First-principles data

compound  space group  case  theory  remark  result
amorphous InGaZnO4 generated with a cooling rate of 270 K/ps  -  In atom (neighbours O at 2.06, 2.11, 2.16, 2.19 and 2.23 Å; nearest metal In at 3.22 Å; 4.35 Å from the defect) at an O vacancy (charge +1; the missing O was bonded to 3 In and 1 Ga; nearest metals In at 2.1 Å, In at 2.3 Å, Ga at 2.7 Å, In at 2.8 Å and In at 3.6 Å)  LAK on r2SCAN geometries  a learned potential made the glass; it may ionize in a larger cell; this form is never the stable one in HSE06  net s spin on the atom (in its PAW sphere) 0.005 electrons; net p spin on the atom (in its PAW sphere) 0.001 electrons; net d spin on the atom (in its PAW sphere) 0.001 electrons
rhombohedral YOF  R-3m  C on F's site  DD-RSH-CAM  -  highest stable charge 5 e; lowest stable charge -3 e
freestanding (101)-oriented nonpolar Pbcn HfO2 thin film with a thickness of 3 cation layers  -  Miller indices referred to a 4.9 × 5.7 × 5.2 Å cell, clean surface  one-shot HSE06 on r2SCAN+rVV10 orbitals and geometries  not checked against measurements  energy of the crystal that it was cut from relative to the bulk monoclinic (P21/c) phase 65.4 meV per cation
gaseous P(OEt)  -  name: ethoxophosphorus  ωB97M-V//ωB97X-D3(BJ)  not checked against measurements  vertical ionization energy 8.00 eV; adiabatic ionization energy 7.60 eV; vertical electron affinity 0.55 eV; adiabatic electron affinity 0.70 eV; anion vertical detachment energy 0.82 eV
3C-carborundum  -  Fe incorporated on the C sublattice, defect charge +2, spin moment 2 μB, off-center Fe in a vacancy-interstitial-like configuration  PBEsol (partly with r2SCAN force constants) + T-matrix  not checked against measurements; the defect's scattering is probably a little low; a weak resonance can come from the cell's size; leaves out scattering by the defect's spin or reorientation; from a small supercell, whose images affect the defect strongly; rough, as it relaxed to another structure than r2SCAN's; that move may be an artifact of one k-point; rough, as its distortion may be an artifact of one k-point; sensitive to a small gap between the defect's levels  resonant phonon-scattering frequency 3.6 THz
gaseous CoCl(OH)  -  name: chloro(hydroxo)cobalt  B2GP-PLYP-D3(BJ)//ωB97X-D3(BJ)  not checked against measurements; spin-contaminated  vertical electron affinity 1.55 eV; adiabatic electron affinity 1.73 eV
InGaZnO4 (R3m) with W on 11.1% of the Ga sites (1.4×10²¹ cm⁻³)  -  crystal with Ga and Zn in separate layers, periodic array of neutral dopants, at the undoped r2SCAN lattice, site symmetry m, no spin-orbit coupling  r²SCAN  not checked against measurements; another form is close in energy, and other methods may prefer it  Fermi level above the conduction band edge (undoped host with as many electrons in jellium) 1.344 eV
surface step CCHCHCCHCHC* + O* → CCHCHCCHCC* + OH* on the (211) face of rhodium  -  -  rev-vdW-DF2  not checked against measurements  reaction energy (each species adsorbed separately) 0.53 eV